Simulation summary

| formula | space group | method | remark | net magnetic moment μ [μ_B/atom] |
|---|---|---|---|---|
| β-potassium silanide | - | DFT-r2SCAN | - | 0.0 |
| LiBaSr2Sc2GaAs2O5 | Cmme | DFT-r2SCAN | - | 0.0 |
| strontium sulfate | I-42m, No. 121 | DFT-r2SCAN | - | 0.0 |
| AlCO4 | P-3 | r2SCAN+rVV10 | the magnetic order is undecided | 0.1 |
| MnP-type tungsten phosphide | - | r2SCAN+rVV10 | - | 0.0 |
| SrSc3As3 | P63/mmc, No. 194 | DFT-r2SCAN | the magnetic order is undecided | 0.0 |
| Ru2CuSn | Pm | DFT-r2SCAN | - | 0.0 |
| Lu2ZnO4 | P63/mmc, No. 194 | DFT-r2SCAN | - | 0.0 |
| FrDy2AlO5 | Pnma, No. 62 | DFT-r2SCAN | 4f moments left out | 0.0 |
| Fe11O12 | P-1, No. 2 | r2SCAN+U | - | 0.0 |
| Li5Fe3O8 | C2/m | r2SCAN+U | - | 0.0 |
| BeB12N2 | R-3m | r2SCAN+rVV10 | - | 0.0 |
| CoMn2S3 | Cc | r2SCAN+rVV10 | - | 0.0 |
| Cu3AlO6 | P-1, No. 2 | DFT-r2SCAN | - | 0.0 |
| WMoO3 | R-3 | r2SCAN+U | - | 0.0 |
| Fe2Nb4O13 | Cmmm, No. 65 | DFT-r2SCAN | - | 0.0 |